Simulation summary

According to DFT-PBEsol, the Rh-Ni compound RhNi7 (Fm-3m, cubic) has a wavenumber of the lowest-lying optical phonon at the Brillouin zone centre (negative if imaginary) of 126.8 cm^-1.

At the DD-r2SCANH level, strontium dialuminate (C2/c, monoclinic) (-1% uniaxial deformation along [010]) shows a theoretical energy gap of 7.81 eV. Measurements on SrAl4O7 (C2/c) find an optical gap of 5.11 eV (powder, doped with 15% Dy3+, combustion synthesis, UV absorption).